Calculated properties

With DFT (PBEsol), we obtain for the band of the O-H stretch of OH bonded to Mo (one mode per cell) at the reacting site after the step O-MoF5* + H2O → O-MoF4(OH)* + HF (earlier: MoF6 binds at O-H and loses F as HF) on (0001)-oriented α-Al2O3 with a hydroxylated surface (15.3 bridging OH sites/nm²) (1.4 nm² cell) (remark: the product may have lower forms) an average length of the stretching bonds of 0.976 Å. Calculations on Cu in place of one Si atom 2.3 Å below the Mo/Si-terminated tetragonal MoSi2(110) surface with rev-vdW-DF2 (remark: this method missed its lab check on pure metals) yield a substitution energy of Cu for Si relative to bulk Cu and bulk Si of 1.72 eV. With rev-vdW-DF2, we obtain for the band of the Hf-N stretch of N bonded to two C and Hf (mixed with the rock of CH3 bonded to N; one mode per cell) at the reacting site after the step O-H* + HfCp(NMe2)3 → O-Hf(C5H5)(NMe2)2* + HNMe2 on α-cristobalite SiO2(101) with 4.9 single silanols per nm² (1.6 nm² cell) (remark: such values missed their lab check in r2SCAN+rVV10; the product may have lower forms) a harm. freq. of 532 cm⁻¹. Calculations on the reaction GaH(g) + H* → GaH2* (insertion in a surface bond) at a surface Al atom on hydrogen-covered AlN(0001) (H on three top atoms in four, 1.00 nm² cell) with rev-vdW-DF2//r²SCAN+rVV10 (remark: not checked against measurements) yield a barrier height referenced to the adsorbed state of 1.30 eV, a saddle-point energy relative to the separated reactants of -1.22 eV and an Ea,rev of 1.30 eV.